First-principles data

* RuO2 adsorbed on Al-terminated RuAl(100) precovered with 20.5 O per nm², 1.07 nm² cell: r2SCAN+rVV10//rev-vdW-DF2 (remark: the same calculation in rev-vdW-DF2 missed its lab check on clean surfaces; the surface itself rearranges; the layer rearranges into a higher form than its reference, and a lower one may exist; an adsorbed state may be short-lived; the layer has a lower arrangement that the search missed; may include a further rebuilding of the surface) adsorption energy ΔE_ads (exothermic negative) -2.57 eV, adsorption energy difference from the bare surface (positive if weaker) 4.23 eV
* methylated amorphous SiO2 with 2.8 Si-CH3/nm² and 1.4 OH/nm² (model of SiOCH), reaction O-H* + Ru(EtCp)2 → O-Ru(EtCp)* + EtCpH (Ru(EtCp)2 = bis(ethylcyclopentadienyl)ruthenium) at a full inhibitor layer of (diethylamino)trimethylsilane (bound by SiMe3(NEt2) + H* → SiC3H9* + C4H11N; 0.7 per nm²), 1.45 nm² surface unit cell, gas-phase pressure of 10 Pa: transition-state theory on HSE06-D3(BJ)//r2SCAN+rVV10 (remark: not checked against measurements; one patch of a glass that a learned potential made; the slab may have a lower form; with estimated vibrations) log10(net TOF / s⁻¹) at 150 °C, without competing reactions -23.8, log10(net TOF / s⁻¹) at 250 °C, without competing reactions -19.2, log10(net TOF / s⁻¹) at 350 °C, without competing reactions -16.2
* substitutional Ir on the Ru site in amorphous Ru50Ti50, mean value over the sites sampled: PBEsol on r2SCAN geometries (remark: not checked against measurements; a learned potential made the glass; sites were chosen for an easy hop of the host's atom) E_bind to an adjacent Ru vacancy (> 0 for attraction) 0.15 eV, ΔE‡ for the hop into a neighboring Ru vacancy 0.68 eV
* reaction of RhCl(CO)2 with Si2Cl6 to form Rh(SiCl3)(CO)2 and SiCl4 in the gas phase: ωB97M-V//ωB97X-D3(BJ) Eckart transmission coefficient for the highest-energy transition state at 100 °C 1, Eckart transmission coefficient for the highest-energy transition state at 200 °C 1, Eckart transmission coefficient for the highest-energy transition state at 300 °C 1, Eckart transmission coefficient for the highest-energy transition state at 400 °C 1